First-principles data

transition-state theory on r²SCAN+rVV10 predicts that the reaction O-H* + Hf(NMe2)4 → O-Hf(NMe2)3* + HNMe2 (Hf(NMe2)4 = tetrakis(dimethylamido)hafnium) at a full inhibitor layer of (dimethylamino)trimethylsilane (bound by SiMe3(NMe2) + H* → SiC3H9* + C2H7N; 0.7 per nm²) on methylated amorphous SiO2 (a model of SiOCH), with 2.8 Si-CH3 and 1.4 OH per nm² (1.45 nm² cell, gas at 10 Pa) (remark: not checked against measurements; one patch of a glass that a learned potential made; the slab may have a lower form; with estimated vibrations) has a Arrhenius activation energy of desorption of the gaseous product (250 °C) of 0.53 eV, a log10 of the prefactor of desorption of the gaseous product in s⁻¹ (250 °C) of 17.7 and a log10 of the rate constant of desorption of the gaseous product in s⁻¹ (250 °C) of 12.6.